DFT results

r²SCAN+rVV10 predicts that P4SO6 (space group No. 14) has a harmonic average of the effective mass of holes over crystal directions of 1.008 mₑ. PBEsol predicts that Sr2ZrHfO6 (space group No. 225) (same cell size and shape as Sr2ZrTiO6) has an electron band mass of 0.45 mₑ. HSE06 gives USSe (space group Pnma) (+1.5% uniaxial strain along [100]) a cell volume per atom of 22.2 Å^3/atom. PBEsol gives Be5Fe (space group No. 216) (+3% [001] uniaxial strain) a density of states N(E) averaged over approximately EF ± 0.2 eV of 0.545 states/eV per atom, a degree of spin polarisation around EF of -58.95 %, a maximum atom-resolved spin moment of 1.319 μ_B, a magnetocrystalline anisotropy energy (positive for an easy axis) of 0.013 meV per atom, a uniaxial magnetocrystalline anisotropy constant Ku (positive for easy axis) of 0.247 MJ/m³ and an orbital magnetic moment of the most magnetic element of 0.107 μ_B. HSE06 predicts that ZnTiO3 (space group No. 62) (same cell size and shape as CdTiO3) has an energy at which optical absorption first reaches 10 per micrometre of 3.918 eV, an optical reflectivity at a wavelength of 589 nm of 17.40 %, a n at 589 nm of 2.432, a k (589 nm) of 0.000, a n at 193 nm of 2.091 and a k (193 nm) of 1.167. r2SCAN predicts that FeSbO4 (space group No. 109) ((001) plane strained biaxially by -2.4%) has a strain-induced change in total energy of 14.14 meV per atom and a direction-averaged in-plane stress σip (positive for tension) of -8.820 GPa. r²SCAN+SOC predicts that Hf6SnBi2 (space group No. 189) (ordered P-62m structure with 50% unlike-atom pairs) has a density of states N(E) averaged over approximately EF ± 0.4 eV of 0.541 states/eV per atom. MACE-MPA-0+D3(BJ) (machine-learned potential) gives Ba2Y2Ge2O (space group No. 139) (remark: without LO-TO splitting) a highest Γ-point phonon frequency of 342 cm^-1. PBEsol predicts that FeGaIn (space group No. 47) (ferromagnetic order) has a density of states N(E) averaged over approximately EF ± 0.4 eV of 0.770 states/eV per atom, a degree of spin polarisation around EF of -16.67 % and a maximum atom-resolved spin moment of 0.342 μ_B. PBEsol predicts that Co3Pt2PdNi2 (space group No. 47) (remark: doubtful: two programs disagree under PBEsol) has a k (589 nm) of 4.840. SevenNet-l3i5 (machine-learned potential) gives Al2B3P4As (space group R3m) (-3% biaxial strain in the (0001) plane, other dimensions held) a strain-induced change in total energy of 20.98 meV per atom and a direction-averaged in-plane stress σip (positive for tension) of -8.143 GPa. r2SCAN predicts that Ta3TiCr2Pt2 (space group No. 107) (same cell size and shape as Ta3TiMo2Pt2) has a density of states N(E) averaged over approximately EF ± 0.2 eV of 0.764 states/eV per atom. SevenNet-l3i5 (machine-learned potential) predicts that RbLi2AsCl6 (space group No. 148) has a lowest optical-branch frequency at the BZ center (negative for an imaginary mode) of 43.19 cm^-1. PET-OMat-S (machine-learned potential) predicts that NiZnAs (space group Pmn21) has a lowest optical-branch frequency at the BZ center (negative for an imaginary mode) of 54.89 cm^-1. HSE06 gives IrSn2 (space group No. 225) ((110) plane strained biaxially by -1.5%) a calculated energy gap of 0.00 eV. Experimentally, unstrained IrSn2 (Fm-3m) has a band gap of 0 eV (a metal, no gap). LDA gives CdGe2ZnO4 (space group No. 65) a cell volume per atom of 11.8 Å^3/atom.